Simulation summary

Ru<sub>2</sub>GeSi (P2<sub>1</sub>), (001) facet, 4.8 Å thick
functional: DFT-PBEsol
remark: doubtful: it includes the strain energy of another functional's geometry
γ<sub>surf</sub>: 2.3 J/m2

TeSe<sub>5</sub> (C2), (100) facet, 5.3 Å thick
functional: DFT-PBEsol
γ<sub>surf</sub>: 0.3 J/m2

ScAlN<sub>2</sub> (C2/m), (010) facet, 7.6 Å thick
functional: DFT-PBEsol
γ<sub>surf</sub>: 3.0 J/m2

Al<sub>4</sub>P<sub>2</sub>AsSb (R3m), (11-20) facet, 10.1 Å thick
functional: DFT (LDA)
remark: doubtful: it includes the strain energy of another functional's geometry
γ<sub>surf</sub>: 0.8 J/m2